DFT results

zinc-blende HgSe (F-43m), Li substituting for Hg, 1 in 16 by PBEsol → substitution energy -1.08 eV